DFT results

[rev-vdW-DF2//r2SCAN+rVV10] N/Mo(100) with 10.1 N atoms nm⁻² adsorbed on the originally clean surface, reaction NH3(g) → N(surface) + 3/2 H2(g), 0.79 nm^2 surface supercell (remark: r2SCAN+rVV10 missed its lab check; a rebuilt layer, which a real surface needn't reach; r2SCAN+rVV10's magnetism here may be an artefact): mean ΔE_rxn from zero up to this coverage = -1.20 eV
[HISS] elemental silicon (Si), substitutional Ti, spin-polarized, total moment 0 μB at charge state 0 and 1 μB at charge state -1 (remark: this method missed its lab check): (-1/0) level relative to the valence band maximum = 0.98 eV, (-1/0) level's depth below the conduction band minimum = 0.44 eV [observed: Si (Fd-3m): defect level above the valence band = 0.26 eV (for Ti, acceptor), defect level below the conduction band = 0.09 eV (single crystal, for Ti, acceptor, -/0, DLTS)]
[rev-vdW-DF2] Ni₂Si(100) (δ phase, Ni termination) with Ta on one top-plane Ni site, lattice parameters b < a < c (remark: run without spin, though it may be magnetic): Ta height above the topmost atoms of the clean surface = 0.25 Å, displacement Δr of Ta from its nominal lattice site = 0.26 Å, shortest Ta–Si distance = 2.51 Å, shortest Ta–Ni distance = 2.53 Å, AIM atomic charge q_Ta = 0.88 e, maximum host-atom displacement Δr_max = 0.32 Å
[HSE06 ΔSCF on r2SCAN geometries] amorphous In-Ga-Zn oxide (In:Ga:Zn = 2:1:1), Zn atom (neighbours O at 1.90, 1.95 and 2.02 Å; H at 1.68 Å; nearest metal Zn at 2.63 Å; 1.68 Å from the defect) at interstitial H (charge -1; as H on metal; nearest metals Zn at 1.7 Å, Zn at 1.7 Å, In at 2.5 Å, Ga at 3.0 Å and Zn at 3.2 Å) (remark: not checked against measurements; a learned potential made the glass; usually not the lowest form at this charge; without the cell's charged background, about 0.2 eV higher per unit of positive charge): Zn 2p core-level binding energy shift relative to the Zn average in the defect-free film = -0.56 eV
[RPA@PBEsol//r2SCAN+rVV10] NH3 adsorbed on bare Ta(110), coverage 0.81 per nm², intact (remark: not checked against measurements): adsorption energy, defined as E(adsorbate/surface) − E(surface) − E(free adsorbate) = -1.03 eV
[PBE0-D3(BJ)//ωB97X-D3(BJ)] gas-phase electron-impact dissociative ionization e + WCl₂(NH₂) → WCl₂⁺ + NH₂ + 2e (remark: not checked against measurements): thermodynamic energy threshold E_thr at 0 K = 12.25 eV
[HSE06 on r2SCAN geometries] low-density amorphous structure of InGaZnO₄ at 5.24 grams per cubic centimetre, O atom (bonded to 1 In, 1 Ga and 2 Zn at 1.94 to 2.22 Å), melt-quench model no. 1, without defects (remark: such values missed their lab check; a learned potential made the glass; the sign means little, as η is near 1): ¹⁷O QCC (C_Q) = 2.64 MHz
[r2SCAN] aluminium nitride (AlN), N–N complex (Nᵢ–Nᵢ), energetically preferred configuration in each charge state (remark: not checked against measurements): (0/+1) level relative to the valence band maximum = 1.90 eV, dε(+1/0)/dP, referenced to the VBM = -4 meV/GPa, d[EC − ε(+1/0)]/dP = 46 meV/GPa
[HSE06] monoclinic hafnium(IV) oxide (#14), C–F complex (C_O–F_O), charge +2, spin 1/2, on the O site with 3 Hf at a mean 2.08 Å and the O site with 3 Hf at a mean 2.08 Å, about C1 symmetry, nucleus: F with 3 Hf at 2.15 to 2.25 Å, part of the defect, 2.74 Å from the atom with the most spin (remark: in a test radical the isotropic part was over 25% off the all-electron value): ¹⁹F isotropic hfc constant = 69.1 MHz, anisotropic ¹⁹F hyperfine constant b (A∥ = a + 2b) = 16.9 MHz
[r2SCAN+rVV10] single Mn atom on freestanding 1T-TiS₂ monolayer with two S vacancies at nearest sites on opposite faces, transition state for permeation through the layer: sheet deformation energy = 1.94 eV
[PBEsol] Au4 adsorbed on single-layer 1T-HfS₂, lowest-energy structure found, unreacted with the surface (remark: the same calculation in r2SCAN+rVV10 missed its lab check; rests on an intact structure that is metastable against reacting with the surface): energy per atom to break the cluster up completely into isolated adatoms on the surface = 0.58 eV, single-atom removal energy, referenced to an isolated adatom on the surface = 0.75 eV
[r2SCAN] copper (Cu), migration of the Cr_Cu–v_Cu pair, path: the lowest for long-range travel (remark: a rival form or path lies close; the same calculation in PBEsol missed its lab check): ΔP_min, lowest principal value of the transition-state elastic dipole tensor less the orientational average of the ground-state one (P > 0 for expansion) = -1.2 eV, middle eigenvalue of ΔP = P_saddle − ⟨P_ground state⟩, with ⟨ ⟩ the average over orientations (positive for lattice expansion) = 0.4 eV, largest principal value of the saddle-point elastic dipole tensor relative to the orientationally averaged ground-state dipole tensor (positive for lattice expansion) = 5.9 eV
[r2SCAN-D4//ωB97X-D3(BJ)] gas-phase dissociative ionization e⁻ + Ir(CNMe) → Ir + CNMe⁺ + 2 e⁻, CNMe: methyl isocyanide (remark: not checked against measurements): thermodynamic energy threshold E_thr at 0 K = 14.17 eV
[r2SCAN-D4//ωB97X-D3(BJ)] the gas-phase ion-pair formation e⁻ + Hf(OEt)4 → Hf(OEt)3⁺ + OEt⁻ + e⁻ (remark: not checked against measurements): thermodynamic energy threshold E_thr at 0 K = 9.16 eV
[HSE06+D3(BJ)//r2SCAN+rVV10] Ir_4 adsorbed on pristine β-Si₃N₄(0001), without surface reaction (remark: the same calculation in r2SCAN+rVV10 missed its lab check; its magnetic state differs between methods; the surface is metastable, as it has a lower form): energy of the heaped or upright form less the flat-lying form = 0.19 eV
[r2SCAN+rVV10//rev-vdW-DF2] the reaction CH3CH2CHC* → CH3CHCHC* + H* on Co(0001) (remark: not checked against measurements): reaction energy with each species adsorbed separately = -0.10 eV
[rev-vdW-DF2//r2SCAN+rVV10] Ru(0001) with 6.0 Cl/nm² on the terrace, etch step *RuO + *Cl → RuOCl(g) (the Ru is an adatom, and takes Cl from the terrace), 1.01 nm^2 surface supercell (remark: not checked against measurements; a structure isn't fully relaxed; its electronic state is in doubt; other bonds change too; the open-shell product is less sure; the product is barely a minimum): energy of the desorbed gaseous product relative to its adsorbed state = 4.39 eV
[HISS] dangling bond on a Ga atom back-bonded to two As and one O, near the interface between Al₂O₃ and In₀.₅Ga₀.₅As(001) terminated by cations, 0.4 Å into In₀.₅Ga₀.₅As from interface 1 (cation-terminated top (001) face of In₀.₅Ga₀.₅As, in contact with Al₂O₃) (remark: one site in one model; the same calculation in HSE06 failed its lab check on Si and SiC): effective correlation energy U_eff at charge state 0 = 0.17 eV
[r2SCAN-D4//PBE0-D3(BJ)] gas-phase reaction PH2(tBu) + NH3 → PH2(NH2) + isobutane (remark: not checked against measurements; the barrier from the reactants' complex may be much higher): ΔH^‡ at 298 K for one step, referenced to isolated reactants = 265.8 kJ/mol
[HISS] F_O defect in a-In-Ga-Zn-O with a cation ratio of In:Ga:Zn = 3:1:2, for EF at the conduction band minimum and ½F₂ and ½O₂ reservoirs, at the oxygen site formerly bound to zinc at 1.96 and 2.05 Å and indium at 2.11 and 2.31 Å (remark: a learned potential made the glass; not checked against measurements; one site in one model): formation energy of the defect in the +1 charge state = -1.07 eV, formation energy of the defect in the -1 charge state = 0.31 eV
[ωB97M(2)//PBE0-D3(BJ)] gas-phase reaction Ir(EtCp)(CO)2 → Ir(CO)2 + EtCp (remark: not checked against measurements; far from the other functionals; spin-orbit coupling is treated only roughly): heat of reaction, ΔH, at 298 K = 429.9 kJ/mol
[spin-polarized r2SCAN+rVV10 on geometries relaxed without spin] slab of hexagonal wurtzite Al₀.₇₅Sc₀.₂₅N(0001) in contact on both sides with the (0001) surface of short-circuited hafnium electrodes, monodomain film with 8 cation planes, chemically ordered with the minority cation in zigzag chains, lattice mismatch taken up by straining the hcp Hf (remark: the same calculation in r2SCAN+rVV10 missed its lab check; an interface reacted; includes any change in the interface's bonding): n-type Schottky barrier for P away from the electrode relative to P toward it = -0.81 eV
[r2SCAN+rVV10] free-standing Hf₀.₅Zr₀.₅O₂ slab (parent phase: monoclinic P21/c, orientation: (001), cation layers: 4), alternating planes of hafnium and zirconium, uptake of 2 H₂O per 27 Å² cell on each face (remark: not checked against measurements; sensitive to the arrangement of H): average bond length of H₂O bonded to 1 cation on the surface with the higher vacuum level = 2.37 Å, average net Bader charge of H₂O with 1 cation neighbor at the higher-vacuum-level surface = 0.01 e
[r2SCAN+rVV10] Pca2_1 ZrO₂ (101) slab in vacuum (8 cation layers), polar axis [001], positive face: F⁻ added, negative face: O → F, 2 each per 37 Å² (remark: not checked against measurements): cation sublattice layer spacing L7–L8 (L1 at the positive face of the polarization P) = 1.689 Å